Calculated properties

* TS for H penetration into the Al/Ru-terminated RuAl(110) surface, 10.5 atoms of H per nm² adsorbed (8 per cell), weakest-bound atom between its most favourable site at most 2.15 Å below the surface and its most favourable site 2.15–4.3 Å below, the others remaining on the surface: rev-vdW-DF2 height of H above the clean surface's top atoms -2.94 Å, distance from H to the nearest Ru 1.70 Å, distance from H to the nearest Al 1.78 Å, distance from H to the nearest other H of the layer 4.41 Å, Bader charge of H -0.54 e
* transition state for diffusion of H into the ferromagnetic Ni(111) surface, 14.7 atoms of H per nm² adsorbed (7 per cell), weakest-bound atom between its most favourable site at most 2.15 Å below the surface and its most favourable site 2.15–4.3 Å below, the others remaining on the surface: rev-vdW-DF2 height of H above the clean surface's top atoms -1.94 Å, distance from H to the nearest Ni 1.54 Å, distance from H to the nearest other H of the layer 3.24 Å, Bader charge of H -0.19 e, change in the slab's magnetic moment -3.9 μB
* interstitially dissolved subsurface H in TiN(100), H coverage of 1.4 atoms/nm², most favorable site at most 2.15 Å beneath the surface: rev-vdW-DF2 height of H above the clean surface's top atoms -0.43 Å, distance from H to the nearest N 1.06 Å, distance from H to the nearest Ti 1.91 Å, Bader charge of H 0.11 e
* hydrogen interstitial in the subsurface region of Rh(100), least strongly bound atom of the H adlayer (10.4 nm⁻², 6 per cell), lowest-energy site at a depth of 2.15 to 4.3 Å, other adatoms remaining on the surface: rev-vdW-DF2 height of H above the clean surface's top atoms -3.71 Å, distance from H to the nearest Rh 1.94 Å, distance from H to the nearest other H of the layer 5.11 Å, Bader charge of H -0.06 e